Simulation summary

[r2SCAN meta-GGA] Hf2Rh3Pd3 (space group Pmmm): volume per atom = 15.4 Å^3/atom
[r2SCAN meta-GGA] Ga4PdSc (space group No. 63): orbital-resolved DOS at EF for Sc 3d (eV⁻¹ per Sc atom) = 0.53, orbital-resolved DOS at EF for Pd 4d (eV⁻¹ per Pd atom) = 0.12, orbital-resolved DOS at EF for Ga 4s (eV⁻¹ per Ga atom) = 0.039, orbital-resolved DOS at EF for Ga 4p (eV⁻¹ per Ga atom) = 0.16